compound & system & theory & result \\
\hline
isolated neutral Be–V diatomic system & lowest state found, a positive value means V is the positive end of the dipole & scalar-relativistic r2SCAN & dipole moment (1.3 Å apart) 2.84 D; dipole moment (1.4 Å apart) 3.17 D; dipole moment (1.5 Å apart) 3.72 D; dipole moment (1.6 Å apart) 3.68 D; dipole moment (1.8 Å apart) 3.38 D; dipole moment (2 Å apart) 1.79 D \\
gaseous SbMe2(OMe) & - & PBE0-D3(BJ) & dipole moment 1.16 D; HOMO energy -6.59 eV; computed HOMO-LUMO gap 6.01 eV; zero-point energy 298.0 kJ/mol; standard entropy at 298 K 400 J/(mol K); harmonic wavenumber of the strongest infrared band 1116 cm-1 \\
gaseous Ir(CH2CHCH2)(CO)2 & - & ωB97X-D3(BJ) & dipole moment 2.63 D \\
gaseous SnH3(OMe) & name: trihydrido(methoxo)tin & ωB97M-V without VV10//ωB97X-D3(BJ) & dipole moment 1.46 D \\